Simulation summary

We ran PBE on CoFeNi (space group P2/m, no. 10) and found that its shortest interatomic distance is 2.422 Å.

When the (100) surface of TiWO5 (space group Pmn21) (7.6 Å film) is calculated with WC, the electron affinity χ is 4.98 eV.

When boron substituting for carbon (B_C) in delta-CW (-1.5% biaxial strain in the (0001) plane, 1/18 doping) is calculated with PBEsol, the unit-cell parameter a is 2.858 Å, the lattice parameter c is 2.855 Å, the ⟨d⟩ from the doped site to its 6 NNs is 2.197 Å and the lattice volume change on a per-atom basis is 0.282 %.

When a (110) thin film of AsIn (~9 Å thick, outermost As replaced by P) is calculated with HSE06@PBE, the calculated E_gap is 1.46 eV.

We ran PBEsol on a freestanding sheet of PtS8Sn2Zr and found that its mixing energy relative to isostructural SnPtS4 and SnZrS4 sheets is 29.92 meV atom⁻¹.

We ran MACE-MPA-0 (machine-learned potential) on a neutral Cs vacancy in CsKTeCl6 (space group F-43m) (36-atom cell, from the pure elements) and found that its E_form is 3.95 eV.

When a (11-20)-oriented surface of AlGaSb2 (space group P3m1, no. 156) (6.6 Å thick) is calculated with PBEsol, the valence band maximum below the vacuum level is 5.04 eV.

We ran LDA on CSi22Sn (space group P1, no. 1) (remark: doubtful: it relaxed to a cell whose proportions differ from the given one's by over 8%) and found that its cell volume per atom is 19.2 Å3/atom.

When a (010)-oriented surface of InSe (space group Pnnm, no. 58) (11.1 Å thick) is calculated with PW91 (remark: doubtful: it includes the strain energy of another functional's geometry), the γ_surf is 0.55 J/m2.

When a neutral missing lanthanum atom (V_La) (next to 2 Au, 8 Pt and 8 Si) in AuLa2Pt3Si4 (space group C2, no. 5) (30-atom supercell, referenced to the pure elements) is calculated with r²SCAN (remark: doubtful: it includes the strain energy of another functional's geometry), the E_form is 4.78 eV.

We ran PBE+D2 on C5Si4Sn (space group R3m, no. 160) (remark: doubtful: it includes the strain energy of another functional's geometry) and found that its ΔEf is 0.02 eV atom⁻¹.

When a neutral missing cadmium atom (V_Cd) (site 1 of 4) in Cd2S2SeZn (space group P3m1, no. 156) (36-atom supercell, referenced to the pure elements) is calculated with PBEsol, the E_form is 3.66 eV.

When a (001)-oriented surface of GeO4Si (space group P2_1, no. 4) (21.4 Å thick) is calculated with r²SCAN, the electron affinity χ is 4.77 eV.

We ran HSE03 on a neutral missing titanium atom (V_Ti) (site 1 of 2) in BaO6SrTi2 (space group R3m, no. 160) (40-atom simulation cell) (remark: doubtful) and found that its total spin moment per cell is 4 Bohr magnetons.

When a freestanding sheet of InSbTe3 (space group R3m, no. 160) (2 ML) is calculated with PBE+D3(BJ), the average nearest-neighbour interatomic distance is 2.972 Å, the out-of-plane distance between the outermost atoms is 16.90 Å and the mean interlayer d-spacing is 9.804 Å.

When the (11-20) surface of BiSb (space group R3m) (9.0 Å film) is calculated with PBE, the valence band maximum below the vacuum level is 4.37 eV.

When a (010)-oriented surface of AgHfRbTe3 (space group P2_1/m, no. 11) (6.3 Å thick) is calculated with PBE, the E_vac − EF is 4.24 eV.

When a (100)-oriented surface of HfO4Ti (space group I-4m2, no. 119) (3.9 Å thick) is calculated with r²SCAN, the electron affinity χ is 3.34 eV.

When tungsten substituting for niobium (W_Nb) (site 1 of 2) in N5Nb4Ti (space group I4/mmm, no. 139) (1 out of 20) is calculated with r²SCAN, the unit-cell parameter a is 3.077 Å, the lattice parameter c is 22.15 Å, the ⟨d⟩ from the doped site to its 6 NNs is 2.202 Å and the lattice volume change on a per-atom basis is -0.229 %.

When a (100)-oriented surface of Al2As2In3Sb3 (space group Imm2, no. 44) (6.7 Å thick) is calculated with SevenNet-l3i5 (machine-learned potential), the γ_surf is 0.41 J/m2.

We ran r²SCAN on a (100)-oriented surface of LaOSbZn (space group P4/nmm, no. 129) (8.4 Å thick) and found that its electron affinity χ is 2.31 eV.

When AuLi3S2 (space group Ibam, no. 72) is calculated with HSE06@PBE, the calculated min. direct gap is 2.601 eV.

When strontium substituting for potassium (Sr_K) in Cl4K2Pd (space group P4/mmm, no. 123) (1 out of 8) is calculated with r2SCAN+rVV10, the ΔE_sub is -2.02 eV.

We ran r²SCAN on a (11-20)-oriented surface of Cd3Hg2S3Se2 (space group R3m, no. 160) (6.4 Å thick) and found that its valence band maximum below the vacuum level is 5.81 eV.

When the (001) surface of AuTeI (space group P21/c) (10.7 Å film) is calculated with PBEsol, the γ_surf is 0.24 J/m2.

We ran PET-MAD-S 1.6 (machine-learned potential) on As2GaIn3Sb2 (space group Fmm2, no. 42) and found that its Voigt–Reuss–Hill shear modulus is 24.89 GPa, its modulus of elasticity (Hill average) is 64.05 GPa, its highest phonon frequency at q = 0 for the cell used in the calculation is 220.1 cm-1, its energy of mixing ΔE_mix (reference states: In2AsSb and Ga2AsSb, both in space group P-4m2) is 7.818 meV atom⁻¹, its isotropic Poisson ratio (VRH) is 0.287 and its calculated Vickers hardness (empirical relation) is 3.758 GPa.

We ran PBE+D3(BJ) on a freestanding sheet of BiInSb2Te6 (space group Cm, no. 8) (1 ML) and found that its energy of cleavage is 0.46 J/m2.

When the (0001) surface of Zr3N2 (space group R-3c) (5.2 Å film) is calculated with PET-MAD-S 1.6 (machine-learned potential), the γ_surf is 2.58 J/m2.

When a sheet of Mo2S3Se (space group Pm) (1 layer) is calculated with r2SCAN+D3(BJ), the average nearest-neighbour interatomic distance is 2.420 Å, the out-of-plane distance between the outermost atoms is 3.261 Å, the unit-cell parameter a is 3.204 Å and the cell length b is 5.545 Å.

We ran LDA on a (010) thin film of PtSi2Ti (thickness ≈ 13 Å, indices referred to the ordered cell) and found that its E_vac − EF is 4.98 eV.

We ran PET-OMat-S (machine-learned potential) on InGaAl2S6 (space group R3) and found that its cell volume per atom is 19.0 Å3/atom.

When Pt2Se3Te (space group P2/m, no. 10) is calculated with rev-vdW-DF2, the density of electronic states g(E) within roughly 0.4 eV on either side of the Fermi level is 0.297 states/eV per atom.